First-principles data

We ran DFT (PBEsol) on magnesium replacing boron in cubic BAs (charge -1) and found that its Mg–As distance to the 4 nearest As neighbors is 2.34 angstrom and its stretching force constant between magnesium and each of its 4 nearest arsenic atoms is 10.8 eV/Å².